Calculated properties

[GGA-PBEsol] VFeRh14 (P4/mmm), Au substitutional on Rh (Au_Rh) (site 4 of 5), 1 in 28: density of states within about 0.4 eV of the Fermi level = 1.213 states/eV per atom, spin polarisation near the Fermi level = 2.29 %, net spin moment of the cell = 6.419 μB, largest spin moment on one atom = 2.913 μB
[HSE] RuCo2Ni2RhAl6 (Pmm2): density of states within about 0.4 eV of the Fermi level = 0.205 states/eV per atom, spin polarisation near the Fermi level = 21.12 %, largest spin moment on one atom = 1.301 μB, energy of mixing from RuCo2Ni3Al6 and RuCo2Rh3Al6 in the Pmm2 structure = -10.27 meV/atom
[AM05] CaScTiPt2 (I-4m2), Nb substitutional on Sc (Nb_Sc), 1 in 5: density of states within about 0.4 eV of the Fermi level = 0.738 states/eV per atom
[r2SCAN+rVV10] Au9AgIn2 (P4/mmm): density of states within about 0.4 eV of the Fermi level = 0.300 states/eV per atom